Calculated properties

formula  symmetry  case  functional  remark  result
WN  No. 186  -  PW91  -  density of states within about 0.4 eV of the Fermi level 0.654 states/eV per atom
In2PSb  No. 160  neutral P self-interstitial, supercell of 28 atoms  WC  -  density of states within about 0.4 eV of the Fermi level 0.137 states/eV per atom
W  No. 229  Hf at a substitutional site, 1 of 32 replaced  rev-vdW-DF2  -  density of states within about 0.4 eV of the Fermi level 0.437 states/eV per atom
NbMoS3Se  No. 156  -  DFT-LDA  -  density of states within about 0.4 eV of the Fermi level 0.381 states/eV per atom
YTh3  Pm-3m  -  DFT (r2SCAN)  -  density of states within about 0.4 eV of the Fermi level 1.516 states/eV per atom
HfVSi4  No. 6  -  DFT (PBE)  -  density of states within about 0.4 eV of the Fermi level 0.543 states/eV per atom
V6HgGe  No. 200  -  vdW-DF2  doubtful  density of states within about 0.4 eV of the Fermi level 1.386 states/eV per atom; spin polarisation near the Fermi level -0.25 %
LaPd2Sb2  No. 129  -  DFT (PBEsol)  -  density of states within about 0.4 eV of the Fermi level 0.403 states/eV per atom